Computed values

## rutile germanium dioxide in #136
GGA-PBEsol results
C44: 142.2 GPa
Poisson's ratio (Voigt–Reuss–Hill average): 0.257
polycrystalline longitudinal sound velocity: 8.152 km s⁻¹
transverse sound velocity vt of the polycrystalline aggregate: 4.659 km s⁻¹
elastic-constant Debye temperature TD: 729.7 K
observed: C44 161.5 GPa (rutile structure, 298 K), Poisson's ratio 0.256 (rutile, 293 K, Hill average of single-crystal elastic constants, ultrasonic pulse), longitudinal speed of sound 8.56 km/s (rutile, 298 K), transverse speed of sound 4.9 km/s (rutile, 298 K), Debye temperature 870 K (tetragonal)

## GeSi5N8 in #166, under an applied pressure of 12 GPa
GGA-PBEsol results
lattice parameter a: 5.473 Å
unit-cell parameter c: 13.47 Å
volumetric mass density: 4.634 g/cm^3
average distance from each atom to its closest neighbor: 1.798 Å
minimum first-shell coordination distance d_min of Ge: 1.935 Å
maximum distance from Ge to its first-shell neighbors: 1.935 Å